Computed values

molybdenum film growth reaction Mo(PF3)6(g) + 18 CH3CH(CH3)OH(g) → Mo(s) + 18 CH3C(CH3)O(g) + 6 PH3(g) + 18 HF(g) / optB88-vdW//rev-vdW-DF2 (remark: this method missed its lab check, putting depositions too far uphill) / electronic reaction energy ΔEr 24.84 eV / Gibbs free energy of reaction at 200 °C and 1 bar partial pressure of each gas 3.50 eV / Gibbs free energy of reaction at 300 °C and 1 bar partial pressure of each gas -0.26 eV / Gibbs free energy of reaction at 400 °C and 1 bar partial pressure of each gas -4.02 eV
reaction Ru(C2H5)Cp(CO)2(g) + 2 CH3CH2OH(g) → Ru(s) + 2 CH3CHO(g) + 7/2 C2H4(g) + 2 CO(g) / optB88-vdW//rev-vdW-DF2 (remark: this method missed its lab check, putting depositions too far uphill) / electronic reaction energy ΔEr 4.10 eV / Gibbs free energy of reaction at 200 °C and 1 bar partial pressure of each gas 0.20 eV / Gibbs free energy of reaction at 300 °C and 1 bar partial pressure of each gas -0.51 eV / Gibbs free energy of reaction at 400 °C and 1 bar partial pressure of each gas -1.21 eV
reaction Rh(acac)(cod)(g) + 1/18 (CH3)3CNH2(g) → Rh(s) + 25/18 CH3CCH(g) + CH2CO(g) + 3 C2H4(g) + 1/18 HCN(g) + CO(g), acac: acetylacetonate, cod: 1,5-cyclooctadiene / rev-vdW-DF2 (remark: this method missed its lab check, putting depositions too far uphill) / electronic reaction energy ΔEr 6.88 eV / Gibbs free energy of reaction at 200 °C and 1 bar partial pressure of each gas 1.71 eV / Gibbs free energy of reaction at 300 °C and 1 bar partial pressure of each gas 0.75 eV / Gibbs free energy of reaction at 400 °C and 1 bar partial pressure of each gas -0.20 eV